Computed values

Ca2Rh3As3 (Immm) | r2SCAN | orientationally averaged coefficient of linear thermal expansion αL at 300 K from fully quasiharmonic r²SCAN calculations: 13.7 10⁻⁶/K | proportion of the positive part of the thermal expansion coefficient α at 300 K cancelled by phonons with Grüneisen parameter γ < 0, from the r2SCAN functional: 3 %
ZrTi2Ga4 (I4/mmm) | r2SCAN | orientationally averaged coefficient of linear thermal expansion αL at 300 K from fully quasiharmonic r²SCAN calculations: 11.8 10⁻⁶/K | proportion of the positive part of the thermal expansion coefficient α at 300 K cancelled by phonons with Grüneisen parameter γ < 0, from the r2SCAN functional: 0.00 %
TiZn3Ga3 (R-3m) | r2SCAN | orientationally averaged coefficient of linear thermal expansion αL at 300 K from fully quasiharmonic r²SCAN calculations: 16.0 10⁻⁶/K | proportion of the positive part of the thermal expansion coefficient α at 300 K cancelled by phonons with Grüneisen parameter γ < 0, from the r2SCAN functional: 0.00 %
Ba10Bi4O3 (I4/mmm) | r2SCAN+rVV10 | orientationally averaged coefficient of linear thermal expansion αL at 300 K from fully quasiharmonic r²SCAN calculations: 19.2 10⁻⁶/K | proportion of the positive part of the thermal expansion coefficient α at 300 K cancelled by phonons with Grüneisen parameter γ < 0, from the r2SCAN functional: 0.00 %
rock-salt TaC (Fm-3m) | r2SCAN | orientationally averaged coefficient of linear thermal expansion αL at 300 K from fully quasiharmonic r²SCAN calculations: 6.2 10⁻⁶/K | proportion of the positive part of the thermal expansion coefficient α at 300 K cancelled by phonons with Grüneisen parameter γ < 0, from the r2SCAN functional: 0.00 % [experiment: linear thermal expansion coefficient = 6.29 10⁻⁶/K (fcc)]
CrVO4-type FePO4 | r2SCAN | orientationally averaged coefficient of linear thermal expansion αL at 300 K from fully quasiharmonic r²SCAN calculations: 9.4 10⁻⁶/K | proportion of the positive part of the thermal expansion coefficient α at 300 K cancelled by phonons with Grüneisen parameter γ < 0, from the r2SCAN functional: 0.00 %
Ti2InN MAX phase | r2SCAN+rVV10 | orientationally averaged coefficient of linear thermal expansion αL at 300 K from fully quasiharmonic r²SCAN calculations: 9.1 10⁻⁶/K | proportion of the positive part of the thermal expansion coefficient α at 300 K cancelled by phonons with Grüneisen parameter γ < 0, from the r2SCAN functional: 0.00 %
CdBeSe2 (Pna2_1) | r2SCAN+rVV10 | orientationally averaged coefficient of linear thermal expansion αL at 300 K from fully quasiharmonic r²SCAN calculations: 7.8 10⁻⁶/K | proportion of the positive part of the thermal expansion coefficient α at 300 K cancelled by phonons with Grüneisen parameter γ < 0, from the r2SCAN functional: 7 %